Calculated properties

optB88-vdW run on SnMg3SeTe3 [Pmm2] finished: electron band mass = 0.53 m_0
r²SCAN run on monoclinic Cs5F4Cl [C2/m] finished: electron band mass = 0.42 m_0
HSE run on cubic Ba2ZrTiSe6 [Fm-3m] (remark: doubtful: the gap is so narrow that the bands may be inverted) finished: electron band mass = 0.20 m_0
rev-vdW-DF2 run on AlPSiS [P3m1] finished: electron band mass = 0.50 m_0
GGA-PBEsol run on monoclinic SnHfSi2O8 [P2/m] finished: electron band mass = 0.50 m_0
rVV10 run on TlIn3H4Se4 [P1] finished: electron band mass = 0.23 m_0
r²SCAN+rVV10 run on rhombohedral BSiPN4 [R3] finished: electron band mass = 1.53 m_0
mBEEF run on orthorhombic Ag2ZnSiSe4 [Pmn21] finished: electron band mass = 0.15 m_0
AM05 run on tetragonal Cs3RbN6Br2 [P4] (remark: doubtful) finished: electron band mass = 0.69 m_0
r²SCAN run on rhombohedral KIF6 [R-3] finished: electron band mass = 2.60 m_0
r²SCAN run on cubic VMnAl2 [F-43m] (remark: doubtful) finished: electron band mass = 0.54 m_0
PBEsol+D3 run on NaSr2LaTe4 [P2/m] finished: electron band mass = 0.35 m_0
r²SCAN run on orthorhombic BAl3P3As [Pmm2] finished: electron band mass = 0.39 m_0
DFT-LDA run on trigonal BaInBi [P3m1] finished: electron band mass = 0.15 m_0
r²SCAN run on trigonal RbAlSbH [P3m1] (remark: doubtful) finished: electron band mass = 0.16 m_0
HSE run on orthorhombic ordered BaSe0.25Te0.75 [Pmmm] (remark: doubtful) finished: electron band mass = 0.38 m_0
r²SCAN run on CsCaSb [P4/nmm] finished: electron band mass = 0.49 m_0
HSE run on SrCaNCl [P-3m1] finished: electron band mass = 0.75 m_0
TASK run on tetragonal ordered InP0.6As0.4 [I-4m2] finished: electron band mass = 0.08 m_0
r²SCAN-L run on rhombohedral ordered PbSe0.8Te0.2 [R3m] finished: electron band mass = 0.65 m_0
r²SCAN run on trigonal InGa5As6 [P3m1] finished: electron band mass = 0.04 m_0
vdW-DF2 run on orthorhombic SrZn2O3 [Immm] finished: electron band mass = 0.25 m_0
r²SCAN+D3(BJ)-ATM run on Mg3Sc2O6 [R3m] finished: electron band mass = 0.79 m_0
r²SCAN run on tetragonal ordered Ga0.2Al0.8P [I-4] (remark: doubtful) finished: electron band mass = 0.33 m_0
GFN1-xTB (tight binding) run on TiSi3C4 [P3m1] finished: electron band mass = 1.77 m_0
GGA-PBEsol run on trigonal Li3Lu2ScSe6 [P-31m] finished: electron band mass = 0.52 m_0
GGA-PBEsol run on Li3AgGe2O6 [P21] finished: electron band mass = 0.46 m_0
GGA-PBEsol run on orthorhombic Rb2K3AgO2Te [Pmm2] finished: electron band mass = 0.54 m_0
HSE run on rhombohedral HgGa4As4S [R3m] finished: electron band mass = 0.06 m_0
r²SCAN run on monoclinic BiGaS3 [P21/m] finished: electron band mass = 0.45 m_0
GGA-PBEsol run on trigonal GaSc4InN6 [P3m1] finished: electron band mass = 0.31 m_0
GGA-PBEsol run on Cs2SrSn2SeS3 [Cm] finished: electron band mass = 0.37 m_0